Simulation summary

compound & case & theory & remark & ΔBE(Hf 4f7/2) vs. the substrate peak [eV] & initial-state contribution to the Hf 4f7/2 core-level shift relative to the substrate peak [eV] & Hf 4f7/2 core-level shift from the substrate line (final-state part only) [eV] \\
\hline
amorphous HfO$_2$ surface with OH at an areal density of 6.7 nm⁻² & surface Hf atom (bonded to 6 O, and to N of the adsorbate; 1.4 Å below the adsorbate-free surface's top heavy atom) beside intact adsorbed Sn(NMe2)4, coverage 0.84 per nm² & r2SCAN ΔSCF on r2SCAN+rVV10 geometries & its lab check passed, but had no case like this; one small patch, and a learned potential made the glass; at best metastable, as a reacted form is lower; a bond of the surface opens; less sure for a transition metal in a compound & 0.56 & 0.44 & 0.12 \\